1. monoclinic ZrO2, hydrogen-yttrium pair (H_{i}–Y_{Zr}), charge 0, atom: Zr with 7 O at 2.09 to 2.20 Å and 1 H at 2.36 Å, 2.4 Å from the defect: DFT-r2SCAN net Bader charge on Zr in the ground state 2.65 e, Δq_Bader(Zr) relative to the pristine bulk -0.01 e